First-principles data

compound  symmetry  system  method  εzz (z normal to the (0001) plane) [%]
CsICl6  R-3  -4.5% biaxial strain in the (0001) plane  HSE06 hybrid DFT  2.130